Relaxed structures from a DFT study of these cases:
- solid Se2Cl2; molecular crystal
- gaseous Se2Cl2

They can include metastable forms, forms that only their symmetry keeps from distorting, and reference structures, such as a clean host or a free molecule. Many lattices were held, and may come from another functional.

The crystal (Se2Cl2), relaxed in rev-vdW-DF2 with the lattice free:
{"group": "P2_1/c", "cell": {"a": 7.115, "b": 13.554, "c": 4.769, "beta": 94.33}, "sites": [["Cl", "4e", 0.0544, 0.1456, 0.4905], ["Cl", "4e", 0.332, 0.6464, 0.6191], ["Se", "4e", 0.2056, 0.0403, 0.8139], ["Se", "4e", 0.389, 0.1401, 0.0953]]}

A free molecule (2 Cl and 2 Se atoms), relaxed in rev-vdW-DF2:
4
pbc="F F F"
Cl 1.436 1.908 -0.579
Cl -1.649 -0.814 1.63
Se 1.201 -0.316 -0.544
Se -0.989 -0.778 -0.507
